Computed values

## La dopant on the Hf site at the 180° (100) domain wall in orthorhombic Pca2_1 HfO₂, tetragonal mode preserved across the wall, polar layers in registry, charge state -1, defect at (0.5, 0, 0.5) in the nonpolar parent cell, one defect per 51 Å² of wall, wall motion with O remaining inside its cation tetrahedron
r2SCAN on r2SCAN+rVV10 geometries results
remark: not checked against measurements; depends on the cell's width
barrier to domain-wall motion in the defect-free reference, same wall area: 0.321 eV

## dopant–vacancy pair (Fe on Ti, vacancy on O) at the 180° domain wall parallel to (100) in tetragonal PbTiO₃, a and b held at SrTiO₃ values, defect charge +1, coordinates (0.5, 0.5, 0.5) and (0.5, 0.5, 0) referred to the paraelectric parent cell, one complex in 65 Å² of wall, propagation under a planar-wall constraint
LDA on r2SCAN+rVV10 geometries results
remark: not checked against measurements; may not be converged with the cell's length
barrier to domain-wall motion in the defect-free reference, same wall area: 0.360 eV

## vacant O site at the 180° domain wall lying in the (100) plane of the polar o-phase (Pca2₁) of Hf₀.₅Zr₀.₅O₂, unreversed tetragonal mode, in-register polar layers, c-layered cations, q = +2, O site (CN = 3) at nonpolar parent position (0.25, 0.75, 0.25), ADW = 51 Å² per defect, DW motion via intra-tetrahedral O displacement
PBEsol on r2SCAN+rVV10 geometries results
remark: not checked against measurements; depends on the cell's width
barrier to domain-wall motion in the defect-free reference, same wall area: 0.294 eV

## paired Al_Hf and V_O at the 180° DW on (010) in o-HfO₂ (Pca2_1), X2^- mode changes sign across the DW, polar layers unshifted (locally Pbca), q = +1, pair at (0, 0, 0) and (0.25, -0.25, 0.25) in the nonpolar reference cell, O_3c site, 1 pair/53 Å² of DW, DW motion by O shifts across the cation plane
r2SCAN+rVV10 results
remark: not checked against measurements
barrier to domain-wall motion in the defect-free reference, same wall area: 0.826 eV

## Y dopant on the Hf site at the 180° (100) domain wall in orthorhombic Pca2_1 Hf₀.₅Zr₀.₅O₂, same tetragonal pattern in both domains, no polar-layer offset, cation species alternating by plane along [001], defect charge -1, site (0, 0, 0) of the nonpolar parent cell, wall area per defect 51 Å², wall moving by the shift-inside path (O stays within its cation tetrahedron)
PBEsol on r2SCAN+rVV10 geometries results
remark: not checked against measurements; depends on the cell's width
barrier to domain-wall motion in the defect-free reference, same wall area: 0.294 eV

## F dopant on the O site at the 180° (100) domain wall in orthorhombic Pca2_1 Hf₀.₅Zr₀.₅O₂, with the tetragonal pattern reversed and the polar layers in register, cations ordered in planes that alternate along c, charge +1, defect at (0.25, 0.75, 0.25) of the non-polar parent's cell, 3-fold O site, one defect per 51 Å² of wall, wall moving with oxygen crossing the cation plane
r2SCAN on r2SCAN+rVV10 geometries results
remark: not checked against measurements
barrier to domain-wall motion in the defect-free reference, same wall area: 0.105 eV

## proton sitting on O at the 180° domain wall parallel to (010) in the polar orthorhombic Pca2₁ phase of Hf₀.₅Zr₀.₅O₂, unreversed tetragonal mode, in-register polar layers, c-layered cations, q = +1, O site (CN = 4) at nonpolar parent position (0.25, 0.25, 0.25), ADW = 53 Å² per defect, DW motion via intra-tetrahedral O displacement
PBEsol on r2SCAN+rVV10 geometries results
remark: not checked against measurements
barrier to domain-wall motion in the defect-free reference, same wall area: 0.127 eV

## La in place of Hf paired with a vacancy of O at the 180° domain wall on (010) in polar orthorhombic (Pca21) Hf0.5Zr0.5O2, with the tetragonal pattern reversed and the polar layers in register, which is locally Pbca, cations ordered in planes that alternate along c, charge +1, defect at (0, 0, 0) and (-0.25, -0.25, -0.25) of the non-polar parent's cell, 3-fold O site, one defect per 53 Å² of wall, wall moving with oxygen crossing the cation plane
HSE06 on r2SCAN+rVV10 geometries results
remark: not checked against measurements
barrier to domain-wall motion in the defect-free reference, same wall area: 0.849 eV

## vacant O site at the 180° domain wall lying in the (100) plane of the polar o-phase (Pca2₁) of HfO₂, tetragonal mode preserved across the wall, polar layers in registry, charge state 0, defect at (0.25, 0.25, 0.25) in the nonpolar parent cell, 4-fold coordinated O site, one defect per 51 Å² of wall, wall motion with O remaining inside its cation tetrahedron
HSE06 on r2SCAN+rVV10 geometries results
remark: not checked against measurements; depends on the cell's width
barrier to domain-wall motion in the defect-free reference, same wall area: 0.337 eV

## Y in place of Hf paired with a vacancy of O at the 180° domain wall on (100) in polar orthorhombic (Pca21) HfO2, with the tetragonal pattern reversed and the polar layers in register, charge +1, defect at (0, 0, 0) and (-0.25, -0.25, 0.25) of the non-polar parent's cell, 3-fold O site, one defect per 51 Å² of wall, wall moving with oxygen crossing the cation plane
PBEsol on r2SCAN+rVV10 geometries results
remark: not checked against measurements
barrier to domain-wall motion in the defect-free reference, same wall area: 0.103 eV

## N in place of O at the 180° domain wall on (010) in polar orthorhombic (Pca21) ZrO2, with the tetragonal pattern reversed and the polar layers in register, which is locally Pbca, charge -1, defect at (0.25, 0.75, 0.25) of the non-polar parent's cell, 3-fold O site, one defect per 54 Å² of wall, wall moving with oxygen crossing the cation plane
r2SCAN on r2SCAN+rVV10 geometries results
remark: not checked against measurements
barrier to domain-wall motion in the defect-free reference, same wall area: 0.688 eV

## paired Y_Zr and V_O at the 180° DW on (010) in o-ZrO₂ (Pca2_1), defect complex of charge +1 at (0, 0, 0) and (-0.25, -0.25, -0.25) in the paraelectric parent cell, 3-coordinated O site, one per 54 Å² of wall, tetragonal pattern unreversed, polar layers unshifted, oxygen staying within its cation tetrahedron as the wall advances
LDA on r2SCAN+rVV10 geometries results
remark: not checked against measurements
barrier to domain-wall motion in the defect-free reference, same wall area: 0.174 eV

## N vacancy at the 180° domain wall on (213̄0) in wurtzite AlN, inversion domain boundary (IDB*) stepping via migration of its kinks, kink spacing 2½ cells, +4% biaxial strain normal to the polar axis, q = +1, 83 Å² of wall per defect
r2SCAN on r2SCAN+rVV10 geometries results
remark: not checked against measurements
barrier to domain-wall motion in the defect-free reference, same wall area: 0.678 eV